{"compound": "C8H10N2O6", "space_group": "P1", "method": "MS1", "electron effective mass m* [mₑ]": 4.81}
{"compound": "W6CoMn2Ni3", "space_group": "P4mm", "method": "r²SCAN", "net magnetic moment μ [Bohr magnetons per atom]": 0.38}
{"compound": "Mn3C4", "space_group": "Immm", "method": "PBEsol", "volume [Å^3/atom]": 7.6}
{"compound": "zirconium monoboride", "space_group": "Pnma", "method": "r²SCAN", "Debye temperature from elastic wave velocities [K]": 663.3}